DFT results

Crystal  System  Method  Remark  Molecular adsorption energy (negative if bound) [eV]
amorphous Si3N4 with 4.3 NH2 and 4.3 NH per nm²  (benzene)(1,3-cyclohexadiene)ruthenium adsorbed on a full inhibitor layer of acetic acid (bound by AcOH + NH2* → C2H3O2* + NH3; 4.3 per nm²), 1.16 nm² cell  optB88-vdW//r²SCAN+rVV10  not checked against measurements; one patch of a glass that a learned potential made; the slab has a lower form  -1.02
methyl-terminated amorphous SiO₂ with residual OH (2.8 Si-CH₃ and 1.4 OH per nm²), a model of SiOCH  (1-ethyl-1,4-cyclohexadiene)(ethylbenzene)ruthenium adsorbed on a full inhibitor layer of acetic acid (bound by AcOH + OH* → C2H3O2* + H2O; 0.7 per nm²), 1.45 nm² cell  optB88-vdW//r²SCAN+rVV10  not checked against measurements; crowded by its periodic images; one patch of a glass that a learned potential made; the slab may have a lower form  -1.08
H/Ru(0001) (θ = 1 ML, fcc hollows)  bis(ethylcyclopentadienyl)ruthenium adsorbed, 1.01 nm² cell  r²SCAN+rVV10  not checked against measurements  -0.95
a-HfO₂ slab with 6.7 surface OH per nm²  tetrakis(dimethylamido)titanium adsorbed, 1.19 nm² cell  r²SCAN+rVV10  not checked against measurements; includes a rearrangement of the surface; one patch of a glass that a learned potential made  -1.72
bare Cu(111)  tetrakis(dimethylamido)hafnium adsorbed on a full inhibitor layer of 1,2,4-triazole (bound by triazole → C2H2N3* + ½ H2; 5.4 per nm²), less one molecule per cell,, 1.48 nm² cell  rev-vdW-DF2//r²SCAN+rVV10  not checked against measurements; a better pose may have been missed; the inhibitors move aside, over an unknown barrier  -1.24
bare W(110)  bis(tert-butylimido)bis(dimethylamido)molybdenum adsorbed on a full inhibitor layer of acetic acid (bound by AcOH → C2H3O2* + ½ H2; 7.4 per nm²), 1.48 nm² cell  optB88-vdW//r²SCAN+rVV10  not checked against measurements  -0.90
bare Mo(110)  H2 adsorbed on a full inhibitor layer of acetic acid (bound by AcOH → C2H3O* + O* + ½ H2; 3.9 per nm²), 1.54 nm² cell  optB88-vdW//r²SCAN+rVV10  r2SCAN+rVV10 missed its lab check on layers' densities and losses  -0.10
a-Al₂O₃ slab with 7.2 surface OH per nm²  bis(tert-butylimido)bis(dimethylamido)molybdenum adsorbed on a full inhibitor layer of aniline (bound by aniline + OH* → C6H6N* + H2O; 4.5 per nm²), 1.11 nm² cell  r²SCAN+rVV10  not checked against measurements; crowded by its periodic images; one patch of a glass that a learned potential made; the slab has a lower form  -0.81
TiN(111), with a full layer of NH in the places of the next N  RuO4 adsorbed, 0.93 nm² cell  rev-vdW-DF2//r²SCAN+rVV10  not checked against measurements; a structure isn't fully relaxed; includes a rearrangement of the surface  -2.10
a-Ta₂O₅ slab with 4.7 surface OH per nm²  HfCl4 adsorbed on a full inhibitor layer of aniline (bound by aniline + OH* → C6H6N* + H2O; 3.9 per nm²), less one molecule per cell,, 1.27 nm² cell  ωB97M-V//r²SCAN+rVV10  not checked against measurements; one patch of a glass that a learned potential made; the slab has a lower form  -1.31